DFT results

According to transition-state theory on PBEsol, W adatom at a close-packed Nb(110) step (remark: the same calculation in r2SCAN+rVV10 missed its lab check on barriers; the adatom is metastable, as it's lower once it enters or rearranges the surface) has a per-path rate constant for interlayer hopping down the step at 25 °C of 5.6e-22 s⁻¹, a per-path rate constant for interlayer hopping down the step at 100 °C of 3e-15 s⁻¹, a per-path rate constant for interlayer hopping down the step at 250 °C of 1.4e-07 s⁻¹ and a per-path rate constant for interlayer hopping down the step at 400 °C of 0.0025 s⁻¹. At the transition-state theory on PBEsol with r²SCAN+rVV10's prefactor level, Hf adatom at a close-packed Ir(100) step (remark: the same calculation in r2SCAN+rVV10 missed its lab check on barriers) shows a per-path rate constant for interlayer hopping down the step at 25 °C of 1.1e-21 s⁻¹, a per-path rate constant for interlayer hopping down the step at 100 °C of 5.4e-15 s⁻¹, a per-path rate constant for interlayer hopping down the step at 250 °C of 2.3e-07 s⁻¹ and a per-path rate constant for interlayer hopping down the step at 400 °C of 0.0039 s⁻¹. At the transition-state theory on r²SCAN+rVV10 level, a single palladium adatom at the B-type step edge, with its triangular microfacet, on silver (111) (remark: this method missed its lab check on barriers) shows a per-path rate constant for interlayer hopping down the step at 25 °C of 1.2 s⁻¹, a per-path rate constant for interlayer hopping down the step at 100 °C of 320 s⁻¹, a per-path rate constant for interlayer hopping down the step at 250 °C of 180000 s⁻¹ and a per-path rate constant for interlayer hopping down the step at 400 °C of 6.2e+06 s⁻¹. According to transition-state theory on r²SCAN+rVV10 with RPBE's prefactor, a single tin adatom at an A-type step, with its square microfacet, on Ni(111) (remark: this method missed its lab check on barriers) has a per-path rate constant for interlayer hopping down the step at 25 °C of 67000 s⁻¹, a per-path rate constant for interlayer hopping down the step at 100 °C of 1.9e+06 s⁻¹, a per-path rate constant for interlayer hopping down the step at 250 °C of 8.4e+07 s⁻¹ and a per-path rate constant for interlayer hopping down the step at 400 °C of 6.9e+08 s⁻¹. According to transition-state theory on r²SCAN+rVV10 with PBEsol's prefactor, Ti adatom at a close-packed V(110) step (remark: this method missed its lab check on barriers) has a per-path rate constant for interlayer hopping down the step at 25 °C of 2.3e-15 s⁻¹, a per-path rate constant for interlayer hopping down the step at 100 °C of 6.5e-10 s⁻¹, a per-path rate constant for interlayer hopping down the step at 250 °C of 0.0011 s⁻¹ and a per-path rate constant for interlayer hopping down the step at 400 °C of 3.1 s⁻¹.